According to r2SCAN+SOC, the ordered Mg$_{0.8}$Zn$_{0.2}$Rh (110) surface [P4/mmm, no. 123] (8.7 Å film) has a density of states within about 0.2 eV of the Fermi level of 0.689 states/eV per atom.
According to DFT (PBEsol), the ThRh$_2$B$_2$C (100) surface [I4/mmm, no. 139] (5.8 Å film) has a density of states within about 0.2 eV of the Fermi level of 0.576 states/eV per atom.
At the DFT (r2SCAN) level, the (001) face of Sc-Hf-Zr compound Sc$_3$Hf$_4$Zr$_4$ [Immm, no. 71] (17.4 Å film) shows a density of states within about 0.2 eV of the Fermi level of 1.229 states/eV per atom.
At the DFT (r2SCAN) level, the (110) face of Mg-Sc-Ir-Ni compound MgScIrNi [F$\bar{4}$3m, no. 216] (8.8 Å film) shows a density of states within about 0.2 eV of the Fermi level of 0.416 states/eV per atom.
At the DFT (PBEsol) level, a (001) film of chromium zirconium sulfide (Cr$_2$ZrS$_4$) (about 11 Å thick (on the ordered crystal's own axes), with Te for the outermost S) shows a density of states within about 0.2 eV of the Fermi level of 0.536 states/eV per atom, a spin polarisation near the Fermi level of 12.20 % and a largest spin moment on one atom of 1.588 μB.
At the HSE06+D3(BJ) level, AgSb$_2$Te$_4$ [R$\bar{3}$m, no. 166] shows a density of states within about 0.2 eV of the Fermi level of 0.374 states/eV per atom.
At the DFT (r2SCAN) level, a (100) film of Pd8SbTe2 (about 7 Å thick (on the ordered crystal's own axes)) shows a density of states within about 0.2 eV of the Fermi level of 0.356 states/eV per atom.
At the DFT (LDA) level, Ti2VSi3 [Amm2] shows a density of states within about 0.2 eV of the Fermi level of 0.671 states/eV per atom.
According to hybrid DFT (HSE06), the (100) face of Ba-Mg-Ga compound BaMgGa$_3$ [I$\bar{4}$m2, no. 119] (11.3 Å film) has a density of states within about 0.2 eV of the Fermi level of 0.352 states/eV per atom.
According to DFT (PBEsol), the UAsS (100) surface [P4/nmm, no. 129] (5.7 Å film) has a density of states within about 0.2 eV of the Fermi level of 2.001 states/eV per atom, a spin polarisation near the Fermi level of 83.46 % and a largest spin moment on one atom of 1.925 μB.
At the DFT (r2SCAN) level, the (110) face of Hf-Au-Cu-Zn compound HfAuCuZn [F$\bar{4}$3m, no. 216] (4.5 Å film) shows a density of states within about 0.2 eV of the Fermi level of 0.539 states/eV per atom.
According to DFT (PBEsol), the (110) surface of TiTaWAl [F-43m] (4.5 Å film) has a density of states within about 0.2 eV of the Fermi level of 1.172 states/eV per atom.
According to v2-sregTM, the (001) surface of MgInBi [Pnma] (12.8 Å film) has a density of states within about 0.2 eV of the Fermi level of 0.276 states/eV per atom.
At the HSE03 level, the (100) face of Zr-Ti-In compound Zr$_4$TiIn$_3$ [I4/mmm, no. 139] (6.5 Å film) shows a density of states within about 0.2 eV of the Fermi level of 1.055 states/eV per atom.
According to DFT (r2SCAN), the (010) face of La-Cu-Sn compound La$_8$CuSn$_2$ [P$\bar{1}$, no. 2] (6.4 Å film) has a density of states within about 0.2 eV of the Fermi level of 0.862 states/eV per atom.
At the hybrid DFT (HSE06) level, the (110) face of Zr-W-Mo compound ZrW$_4$Mo$_5$ [P4/mmm, no. 123] (6.7 Å film) (remark: doubtful) shows a density of states within about 0.2 eV of the Fermi level of 0.756 states/eV per atom.